tetragonal Pd-Au-Pb compound PdAuPb4 [I422], -2.4% biaxial strain in the (001) plane by DFT-r2SCAN => lattice constant a 6.967 Å, lattice constant c 6.092 Å, density 12.71 g/cm³, mean distance to the nearest neighbour 3.020 Å, shortest distance from Pd to its first shell of neighbours 3.020 Å, longest distance from Pd to its first shell of neighbours 3.046 Å
rhombohedral scandium bismuth aluminum oxide (ScBi2AlO6) [R3] by RPBE => calculated band gap 3.02 eV